[PBE] Cd₄ZnSe₄Te in R3m, +1% uniaxial strain parallel to [0001]: average transverse strain = -0.298 %